Computed values

LaCoNi4 in Cmmm was studied in DFT (PBEsol), where its average bond length from Co to its 6 closest atoms equals 2.406 Å.